DFT results

Task: estimate the SevenNet-0 (machine-learned potential) result for AlYO3 (No. 74).
Answer: lowest optical phonon frequency at Γ (imaginary shown as negative) 105.7 cm-1